First-principles data

The removal of one surface atom as SiF(g) on 4H-SiC(000-1), with one H on each top C atom, after adsorbing 2.0 HF per nm² (0.98 nm² cell) was studied in rev-vdW-DF2//r2SCAN+rVV10 (remark: not checked against measurements; a rebuilt layer, which a real surface needn't reach; an upper bound; on the hexagonally stacked one of this polytype's two terraces), where its removal energy at the easiest site found, with any ligands taken from the surface equals 8.76 eV.